Formula & Theory & Remark & SD of the (0/-2) CTL over sites [eV] & SD over sites of the (0/-2) CTL above the VBM [eV] \\
\hline
O interstitial in amorphous Ga2O3 & HSE & a learned potential made the glass; not checked against measurements, and a related check on crystals missed & 0.17 & 0.21 \\